DFT results

ullmannite-type IrSbSe, H interstitial defect (H_i), growth conditions giving the lowest defect formation energy by r2SCAN with HSE06 band edges → formation energy with Fermi level at valence band top (charge +1) 0.53 eV, formation energy with Fermi level at valence band top (charge 0) 2.28 eV, formation energy with Fermi level at valence band top (charge -1) 3.49 eV
cubic spinel zinc aluminum sulfide, Eu-on-Zn substitution (Eu_Zn), growth conditions giving the lowest defect formation energy by r2SCAN with HSE06 band edges → formation energy with Fermi level at valence band top (charge +1) 1.22 eV, formation energy with Fermi level at valence band top (charge 0) 2.43 eV
m-zirconium(IV) oxide, H-on-O substitution (H_O), 4e site, x = 0.43, y = 0.17, z = 0.66, in the growth limit that most favours the defect by r2SCAN with HSE06 band edges → formation energy with Fermi level at valence band top (charge +1) -3.60 eV, formation energy with Fermi level at valence band top (charge 0) 1.01 eV, formation energy with Fermi level at valence band top (charge -1) 6.12 eV
ordered Ba0.5Ca0.5Ga2O4 (space group Imm2), H interstitial defect (H_i), growth conditions giving the lowest defect formation energy by r2SCAN with HSE06 band edges (remark: further charges may be stable) → formation energy with Fermi level at valence band top (charge +1) -2.45 eV, formation energy with Fermi level at valence band top (charge -1) 5.85 eV
MgB9N (space group R-3m), N vacancy, in the growth that favours it most by r2SCAN with HSE06 band edges (remark: further charges may be stable) → formation energy with Fermi level at valence band top (charge +1) 0.53 eV, formation energy with Fermi level at valence band top (charge -1) 5.38 eV
LiPrO2 (space group P21/c), Zr-on-Pr substitution (Zr_Pr), growth conditions giving the lowest defect formation energy by r2SCAN with HSE06 band edges (remark: further charges may be stable) → formation energy with Fermi level at valence band top (charge +1) -2.88 eV, formation energy with Fermi level at valence band top (charge 0) 1.26 eV, formation energy with Fermi level at valence band top (charge -1) 6.41 eV
AgMg2AlSe4 (space group I-42m), Mg vacancy, in the growth that favours it most by r2SCAN+rVV10 with HSE06 band edges (remark: further charges may be stable) → formation energy with Fermi level at valence band top (charge +3) 2.17 eV, formation energy with Fermi level at valence band top (charge +2) 1.87 eV, formation energy with Fermi level at valence band top (charge -1) 2.80 eV, formation energy with Fermi level at valence band top (charge -2) 4.28 eV
Sr3AlAs3 (space group Cmce), C-on-As substitution (C_As), 8f (0, 0.21, 0.4), growth conditions giving the lowest defect formation energy by r2SCAN+rVV10 with HSE06 band edges → formation energy with Fermi level at valence band top (charge +2) 2.15 eV, formation energy with Fermi level at valence band top (charge +1) 2.24 eV, formation energy with Fermi level at valence band top (charge 0) 2.12 eV, formation energy with Fermi level at valence band top (charge -1) 2.56 eV
CuGaTeS (space group Cc), Mg-on-Cu substitution (Mg_Cu), growth conditions giving the lowest defect formation energy by r2SCAN with HSE06 band edges (remark: further charges may be stable) → formation energy with Fermi level at valence band top (charge +1) 0.09 eV, formation energy with Fermi level at valence band top (charge -1) 3.27 eV
CaTa2O(P4O13)(P2O7) (space group C2/m), vacant Ca site (Va_Ca), growth conditions giving the lowest defect formation energy by r2SCAN with HSE06 band edges (remark: further charges may be stable) → formation energy with Fermi level at valence band top (charge +4) 0.39 eV, formation energy with Fermi level at valence band top (charge +3) 0.54 eV, formation energy with Fermi level at valence band top (charge +1) 3.20 eV, formation energy with Fermi level at valence band top (charge 0) 4.68 eV, formation energy with Fermi level at valence band top (charge -1) 5.79 eV, formation energy with Fermi level at valence band top (charge -2) 8.52 eV
ordered BeGeAs0.5P1.5 (space group C2), antisite P on the As sublattice (P_As), growth conditions giving the lowest defect formation energy by r2SCAN with HSE06 band edges → formation energy with Fermi level at valence band top (charge 0) -0.04 eV
CuMg2GaS4 (space group I-42m), Mg on Cu's site, in the growth that favours it most by r2SCAN with HSE06 band edges → formation energy with Fermi level at valence band top (charge +1) -1.31 eV, formation energy with Fermi level at valence band top (charge -1) 4.24 eV
Rb2GeS3 (space group C2/m), S vacancy, site 4i at 0.39 0 0.59, in the growth that favours it most by r2SCAN+rVV10 with HSE06 band edges (remark: further charges may be stable) → formation energy with Fermi level at valence band top (charge +2) -0.65 eV, formation energy with Fermi level at valence band top (charge +1) -0.25 eV, formation energy with Fermi level at valence band top (charge 0) 0.72 eV
CsAgCl2 (space group Cmcm), F on Cl's site, site 4c at 0 0.72 0.25, in the growth that favours it most by r2SCAN+rVV10 with HSE06 band edges → formation energy with Fermi level at valence band top (charge +1) -0.54 eV, formation energy with Fermi level at valence band top (charge 0) 0.15 eV, formation energy with Fermi level at valence band top (charge -1) 3.35 eV, formation energy with Fermi level at valence band top (charge -2) 6.17 eV
Ba2AgSi3 (space group Fddd), Sb-on-Si substitution (Sb_Si), 16f (0.12, 0.47, 0.12), growth conditions giving the lowest defect formation energy by r2SCAN with HSE06 band edges → formation energy with Fermi level at valence band top (charge +1) 0.62 eV, formation energy with Fermi level at valence band top (charge 0) 0.77 eV
K2AgSb3O9 (space group Pn-3), native O interstitial (O_i), growth conditions giving the lowest defect formation energy by r2SCAN with HSE06 band edges (remark: further charges may be stable) → formation energy with Fermi level at valence band top (charge +1) 1.89 eV, formation energy with Fermi level at valence band top (charge 0) 2.90 eV, formation energy with Fermi level at valence band top (charge -1) 4.18 eV, formation energy with Fermi level at valence band top (charge -2) 7.43 eV